tetragonal Sr8V8O23 (space group I4/mmm) | r2SCAN (remark: the magnetic order is undecided) | largest atomic moment 1.10 μB | magnetisation 0.10 T | size of the spin polarisation at Fermi level 90 %
MnP-type RhSb, NSP calculation | r²SCAN+rVV10 | formation energy -0.5 eV/atom
rhombohedral Hf4N3 (space group R3m) | r2SCAN | formation energy -1.6 eV/atom
YNbO3 (space group P1) | r2SCAN | calculated least direct gap 1.78 eV
orthorhombic Ge5Se4S (space group Pnma) | HSE06+D3 | net magnetic moment 0.0 μB/atom
CrCoSi2 (space group P21) | r2SCAN | calculated band gap 0.0 eV
hexagonal vanadium diboride | r2SCAN | density 5.18 g/cm³ | cohesive energy 6.46 eV/atom | states at Fermi level 0.394 per eV per atom; vs experimental value: density 5.1 g/cm³ (AlB2 type, X-ray density), cohesive energy 438.2 kcal/mol (derived from the formation enthalpy)
YCoSi (space group P4/nmm) | r2SCAN | shear modulus 61 GPa | Young's modulus 152 GPa
MgHfTa2N4 (space group Pmma) | r2SCAN | shear modulus 216 GPa | Young's modulus 519 GPa
orthorhombic NiZrO3 (space group Pnma) | r²SCAN+U | net magnetic moment 0.0 μB/atom
CoNi2In5 (space group C222) | r2SCAN | density 8.62 g/cm³ | energy above competing phases 55 meV/atom | cohesive energy 3.35 eV/atom | states at Fermi level 0.42 per eV per atom
hexagonal Cd3CoCr8S16(10-10) slab (space group P63mc) | r2SCAN | surface energy 1.1 J/m2
rhombohedral Be3(BO3)2 (space group R-3c) | r2SCAN | formation energy -2.5 eV/atom; vs experimental value: Be3(BO3)2 (phase not stated): formation enthalpy -3105 kJ/mol (298 K)
monoclinic RbNaCoMnSe3 (space group C2/m) | HSE06 | calculated band gap 2.5 eV
rhombohedral B12OS (space group R3m) | HSE06 | calculated least direct gap 3.42 eV
tetragonal GaGe2As (space group I-42d) | r²SCAN+rVV10 | density 5.25 g/cm³ | energy above competing phases 171 meV/atom | cohesive energy 3.60 eV/atom
NiScF7 (space group P21) | derived from VASP (r²SCAN) and from the RPA on formation and cohesion (on r²SCAN's orbitals) | disagreement between the RPA's formation energy and the functional's 0.23 eV per atom
hexagonal AuGaTiS4 (space group P63mc) | r²SCAN+rVV10 (remark: the magnetic order is undecided) | largest atomic moment 0.26 μB | magnetisation 0.00 T | size of the spin polarisation at Fermi level 0.00 % | lead of parallel spins over the best other order 0.0 meV per magnetic atom
monoclinic Ta4CuC (space group Cm) | r2SCAN | net magnetic moment 0.0 μB/atom
tetragonal Ti2MnFeRuCu (space group P4/nmm) | r2SCAN | volume 14 Å³/atom
tetragonal MoCrNi6 (space group P4/mmm) | r2SCAN | volume 11 Å³/atom
NiAs-type barium oxide (space group P63/mmc) | r2SCAN | calculated least direct gap 2.93 eV; vs experimental value: BaO (NaCl type, Fm-3m): smallest direct gap 3.98 eV (single crystal, 2 K, direct gap at X point)
rhombohedral ZrTi2Mn3(11-23) slab (space group R3m) | r2SCAN | surface energy 1.9 J/m2
orthorhombic Li2Ca9Ni2Pd5N4 (space group Pmm2) | r2SCAN | bulk modulus 68 GPa